BLYP gives the L11 PtCu(10$\bar{1}$0) surface (3.9 Å thick) a near-Fermi-level density of states (DOS, window half-width ≈ 0.2 eV) of 0.783 states/eV per atom. GGA-PBE gives MoGeSi (I4mm) a near-Fermi-level density of states (DOS, window half-width ≈ 0.2 eV) of 0.138 states/eV per atom, an isotropic shear modulus μ (Hill approximation) of 149.5 GPa, a Hill Young's modulus E$_{H}$ of 351.8 GPa, a second-order elastic constant C$_{11}$ of 337.6 GPa, a second-order elastic constant C$_{12}$ of 112.8 GPa and a second-order elastic constant C$_{13}$ of 86.12 GPa.